First-principles data

Calculations on tetragonal NaNdO₂ (I4₁/amd) with r2SCAN meta-GGA yield an in-plane (ab) hole effective mass of 0.67 m₀ and a hole mass parallel to the c-axis of 45 m₀.
Calculations on Er3Cu3Sb4 (I-43d) with r2SCAN meta-GGA (remark: 4f levels left out) yield an E_hull of 0.0 meV per atom, a density of 9.17 g/cm³ and a SOC-corrected formation energy of -0.802 eV per atom.
With r2SCAN meta-GGA, we obtain for hexagonal Gd₃AgGeS₇ (P6₃) a volume magnetization μ0M of 0.32 T.
Calculations on hexagonal BaPdSb (P6̄m2) with r2SCAN+rVV10 yield a CIELAB lightness L* of 77, a color coordinate a* of -5, a CIE b* of 18 and a C* of 18.
Calculations on hexagonal LiYGa₄ (P6̄m2) with r2SCAN meta-GGA yield a shear modulus G of 55.1 GPa, a tensile modulus of 130 GPa, a Poisson's ratio (μ) of 0.18, a density of 5.63 g/cm³, an incompressibility K of 67.5 GPa and a universal anisotropy of 0.06.
With r2SCAN meta-GGA, we obtain for rhombohedral SrPd₄Ga₂Al (R3̄m) an electric field gradient Vzz at Sr of -4.34 ×10²¹ V/m², a Sr-site field-gradient asymmetry parameter of 0.00, an abs(CQ) for Sr of 32.0 MHz, a maximum strontium nuclear quadrupole resonance (NQR) frequency of 5.34 MHz, an electric field gradient Vzz at Ga of 6.03 ×10²¹ V/m² and a Ga-site field-gradient asymmetry parameter of 0.00.
Calculations on PaTi6Sn4 (R-3m) with r2SCAN meta-GGA yield an electron occupation of the 6d subshell per protactinium atom of 3.4, a barycentre of the filled part of the Pa 6d band referenced to the Fermi energy of -2.43 eV, an electron occupation of the 5f subshell per protactinium atom of 1.6, a barycentre of the filled part of the Pa 5f band referenced to the Fermi energy of -0.69 eV, an electron occupation of the 3d subshell per titanium atom of 2.9 and a barycentre of the filled part of the Ti 3d band referenced to the Fermi energy of -1.38 eV.
Calculations on tetragonal CaPd₂P₂ (I4/mmm) with r2SCAN meta-GGA yield an elastic constant C11 of 189 GPa, an elastic constant C12 of 64.4 GPa, an elastic constant C13 of 97.5 GPa, an elastic constant C33 of 210 GPa, an elastic constant C44 of 59.7 GPa and an elastic constant C66 of 34.1 GPa.
Calculations on BaAl₂Ge₂O₈ feldspar with r2SCAN meta-GGA yield a hole effective mass at 5° from [101̄] of 5.9 m₀ and an effective mass of holes at 25° to the ab-plane normal of 22 m₀.
With r2SCAN meta-GGA, we obtain for orthorhombic ScZr₂Ti (Pmmn) an electronic density of states at the Fermi level N(EF) of 1.09 per eV per atom.
With r2SCAN + SOC, we obtain for monoclinic C₁₂H₁₀O₂S₂ (P2₁/c) a valence-band spin splitting of 0.00 meV, a linear spin-splitting coefficient for holes of 0.00 eV Å, a CB spin splitting of 0.00 meV and a k-linear conduction-band spin-splitting coefficient of 0.00 eV Å.
Calculations on orthorhombic NiScGaO₄ (Imma) with r2SCAN+U yield a band-gap shift per unit pressure of 18.4 meV/GPa, a computed band gap volume deformation potential of -3.57 eV, a computed direct band gap deformation potential ∂Eg,dir/∂ln V of -3.56 eV, a d ln M/d ln V of 0.02 and an incompressibility K of 194 GPa.
With r2SCAN+rVV10 shifted to the HSE06 gap, we obtain for monoclinic PdTeO₃ (P2₁/m) a computed absorption threshold measured from the band-gap energy of 0.76 eV, a direct optical absorption onset E_onset at 10 μm⁻¹ of 3.38 eV, a linear absorption coefficient (direct transitions, 589 nm) of 0.00 per μm and a theoretical maximum power conversion efficiency of a 0.5 μm thick solar cell from direct absorption of 6.2 %.
Calculations on monoclinic Sc₈Ni₂Ir (C2/m) with r2SCAN meta-GGA yield a mean atoms-in-molecules (AIM) basin volume for Sc of 13.5 Å³, a mean atoms-in-molecules (AIM) basin volume for Ni of 33.0 Å³ and a mean atoms-in-molecules (AIM) basin volume for Ir of 42.1 Å³.
Calculations on Pd4Au3Ge (I4/mmm) with r2SCAN meta-GGA yield an electron occupation of the 4p subshell per germanium atom of 2.6 and a barycentre of the filled part of the Ge 4p band referenced to the Fermi energy of -4.56 eV.
Calculations on triclinic Sm(NO₃)₃·6H₂O (P1̄) with r2SCAN+rVV10 yield a mean net atomic charge of N from Bader analysis of 0.89 e, a mean net atomic charge of H from Bader analysis of 0.64 e, a mean net atomic charge of Sm from Bader analysis of 2.34 e and a mean net atomic charge of O from Bader analysis of -0.85 e.